DFT results

Crystal & System & Theory & Remark & Result \\
\hline
amorphous InGaZnO4 (cooled at 270 K/ps) & Ga atom (bonded to 4 O; 3.66 Å from the defect) at interstitial H (charge +1; as a hydroxyl; nearest metals Zn at 2.6 Å, In at 2.6 Å, In at 2.7 Å, Ga at 3.4 Å and Ga at 3.4 Å) & r²SCAN & not checked against measurements; a learned potential made the glass; without the cell's charged background, about 0.2 eV higher per unit of positive charge; with the core hole its sign may differ & initial-state Ga 1s binding-energy shift (relative to its element's mean in the defect-free film) 0.31 eV; initial-state Ga 1s binding-energy shift (relative to the same atom without the defect) 0.01 eV \\
α-cristobalite SiO2(101) with 4.9 single silanols per nm² & band of the O-H stretch of OH bonded to Si (2 modes per cell) at the reacting site before the step O-H* + SiMe2(NMe2)2 → O-SiMe2(NMe2)* + HNMe2, 1.6 nm² cell & GGA-PBEsol & not checked against measurements; rough, from few k-points & infrared intensity (per cell, summed over both in-plane directions) 790 km/mol \\
pristine Ru(0001) & bis(ethylcyclopentadienyl)ruthenium adsorbed on a full inhibitor layer of CF3COOH (bound by CF3COOH → C2O2F3* + ½ H2; 6.3 per nm²), less one molecule per cell,, lateral cell area: 1.57 nm² & transition-state theory on optB88-vdW//r2SCAN+rVV10 & not checked against measurements; the inhibitors move aside, over an unknown barrier; with estimated vibrations & Arrhenius activation energy of molecular desorption (250 °C) 1.09 eV; log10 of the rate constant of molecular desorption in s⁻¹ (150 °C) 5.3; log10 of the rate constant of molecular desorption in s⁻¹ (250 °C) 7.8; log10 of the rate constant of molecular desorption in s⁻¹ (350 °C) 9.4 \\